First-principles data

- tetragonal Al2Co2Ti (space group I4/mmm, no. 139), pressurized to 2 GPa: r2SCAN-L net magnetization 0.5 μ_B/atom
- tetragonal Au4FeSc (space group P4/mmm, no. 123): HSE (remark: doubtful: the run may have ended in a false, metastable or unconverged electronic or spin state) net magnetization 0.6 μ_B/atom